First-principles data

| crystal | space group | case | theory | remark | result |
|---|---|---|---|---|---|
| germanium (Ge) | - | Mo on a lattice site, net spin 2 μB at charge 0 and 1 μB at charge -1 | HISS | the spin is unsure; such values missed their lab check | E_opt (vertical), electron photoionization to the conduction band from charge -1 0.16 eV; vertical photoluminescence energy for hole capture at charge -1 0.90 eV; vertical optical ionization energy, hole to the valence band, initial charge state 0 1.03 eV |
| beta-silicon nitride | - | Sb at the Si position, net spin 0 μB at charge -1 and 1 μB at charge -2 | HISS | it has rearranged away from the named sites; such values missed their lab check | E_opt (vertical), electron photoionization to the conduction band from charge -2 2.15 eV; vertical photoluminescence energy for hole capture at charge -2 4.47 eV |
| β-gallia | - | Ag at the Ga position, on the Ga site with 6 O neighbours at a mean 2.00 Å, net spin 1 μB at charge -1 and 0 μB at charge -2 | HISS | such values missed their lab check | E_opt (vertical), electron photoionization to the conduction band from charge -2 2.77 eV |
| monoclinic zirconium oxide | - | vacancy on the Zr sublattice, net spin 1 μB at charge -3 and 0 μB at charge -4 | DFT (r2SCAN) | one charge is never the lowest (negative U); the host also self-traps holes; such energies were too low in their lab check | vertical optical ionization energy, hole to the valence band, initial charge state -3 2.54 eV |
| IGZO (InGaZnO4) | P2/m | Pt at the Ga position, with its cations ordered, net spin 1 μB at charge 0 and 0 μB at charge -1 | DD-r2SCAN | such values missed their lab check | E_opt (vertical), electron photoionization to the conduction band from charge -1 2.41 eV; vertical photoluminescence energy for hole capture at charge -1 1.67 eV |
| zinc-blende SiGe | F-43m | vacancy of Si next to interstitial F, an ordered alloy, net spin 2 μB at charge -1 and 1 μB at charge -2 | hybrid DFT (HSE06) | the same atoms are lower as another defect; the spin is unsure; such energies were too low in their lab check | E_opt (vertical), electron photoionization to the conduction band from charge -2 0.23 eV; vertical photoluminescence energy for hole capture at charge -2 0.86 eV |
| 4H-silicon carbide | - | silicon–carbon divacancy, on the hexagonal site of C and the quasi-cubic site of Si, net spin 0 μB at charge -2 and 1 μB at charge -3 | DD-r2SCAN | such values missed their lab check | E_opt (vertical), electron photoionization to the conduction band from charge -3 0.84 eV; vertical photoluminescence energy for hole capture at charge -3 2.66 eV |
| monoclinic HfO2 | P21/c | S on O's site, on the O site with 3 Hf neighbours at a mean 2.08 Å, net spin 0 μB at charge 0 and 1 μB at charge -1 | HISS | such values missed their lab check | E_opt (vertical), electron photoionization to the conduction band from charge -1 1.23 eV |
| wurtzite ZnO | P63mc | vacancy of O next to interstitial H, net spin 0 μB at charge +3 and 1 μB at charge +2, in a metastable form at charge +2 | hybrid DFT (HSE06) | one charge is never the lowest (negative U); the pair isn't bound at some charges; such energies were too low in their lab check | E_opt (vertical), electron photoionization to the conduction band from charge +2 1.93 eV; vertical photoluminescence energy for hole capture at charge +2 0.62 eV |
| α-quartz silicon dioxide | P3_221 | interstitial N, net spin 1 μB at charge -2 and 0 μB at charge -3, in a metastable form at charge -3 | DD-r2SCAN | one charge is never the lowest (negative U); an unsure charge correction; such values missed their lab check | E_opt (vertical), electron photoionization to the conduction band from charge -3 4.18 eV; vertical photoluminescence energy for hole capture at charge -3 6.40 eV |
| bixbyite indium sesquioxide | - | pair made of interstitial H and a vacancy on the O sublattice, net spin 0 μB at charge +3 and 1 μB at charge +2 | DD-r2SCAN | one charge is never the lowest (negative U); the pair isn't bound at some charges; such values missed their lab check | E_opt (vertical), electron photoionization to the conduction band from charge +2 1.45 eV |
| gallium(III) nitride (GaN) | - | pair made of interstitial H and a vacancy on the N sublattice, net spin 1 μB at charge +1 and 0 μB at charge 0 | DFT (r2SCAN) | one charge is never the lowest (negative U); such energies were too low in their lab check | E_opt (vertical), electron photoionization to the conduction band from charge 0 1.83 eV; vertical photoluminescence energy for hole capture at charge 0 0.53 eV |
| A-type lanthanum(III) oxide | - | vacancy on the La sublattice, net spin 1 μB at charge 0 and 0 μB at charge -1, in a metastable form at charge -1 | DD-r2SCAN | the same atoms are lower as another defect; the host also self-traps holes; such values missed their lab check | vertical optical ionization energy, hole to the valence band, initial charge state 0 3.14 eV |
| silicon (Si) | - | Te-vacancy complex, net spin 1 μB at charge -1 and 0 μB at charge -2 | DD-r2SCAN | it has rearranged away from the named sites; such values missed their lab check | E_opt (vertical), electron photoionization to the conduction band from charge -2 0.38 eV; vertical photoluminescence energy for hole capture at charge -2 0.76 eV |
| HfSiO4 | I41/amd | P on Si's site, net spin 0 μB at charge -1 and 1 μB at charge -2 | hybrid DFT (HSE06) | it has rearranged away from the named sites; one charge is never the lowest (negative U); such energies were too low in their lab check | E_opt (vertical), electron photoionization to the conduction band from charge -2 2.51 eV; vertical photoluminescence energy for hole capture at charge -2 4.73 eV |
| aluminum nitride (AlN) | - | Ge at the Al position, net spin 1 μB at charge 0 and 0 μB at charge -1 | hybrid DFT (HSE06) | one charge is never the lowest (negative U); such energies were too low in their lab check | E_opt (vertical), electron photoionization to the conduction band from charge -1 2.70 eV; vertical photoluminescence energy for hole capture at charge -1 2.89 eV |
| HZO (HfZrO4) | Pc | Cu at the Hf position, net spin 3 μB at charge +2 and 4 μB at charge +1, in a metastable form at charge +2 | HISS | the same atoms are lower as another defect; may be a broken-symmetry spin state; one charge is never the lowest (negative U); the spin is unsure; the host also self-traps holes; such values missed their lab check | vertical optical ionization energy, hole to the valence band, initial charge state +2 2.29 eV |
| alpha-aluminium oxide | - | P at the Al position, net spin 0 μB at charge +2 and 1 μB at charge +1 | hybrid DFT (HSE06) | one charge is never the lowest (negative U); such energies were too low in their lab check | E_opt (vertical), electron photoionization to the conduction band from charge +1 5.77 eV; vertical photoluminescence energy for hole capture at charge +1 2.34 eV |